{"formula": "1T-SnS2 (monolayer, free-standing), defect: Au adatom", "xc": "rev-vdW-DF2", "remark": "not checked against measurements", "binding energy of the free neutral atom to the sheet (positive if bound) [eV]": 2.02}